Calculated properties

SnS-structured monolayer SnSiSeTe with Si and Te uppermost and Sn and Se lowermost, whole-cell coherent switching, frozen lattice | DFT (PBEsol) (remark: not checked against measurements) | E_barrier (polarization switching) 8.97 meV per 4-atom cell
SnS-type Janus monolayer PbSnSe2 having Sn–Se atoms on the top face and Pb–Se atoms on the bottom face, whole-cell coherent switching, frozen lattice | DFT (PBEsol) (remark: not checked against measurements) | E_barrier (polarization switching) 0.20 meV per 4-atom cell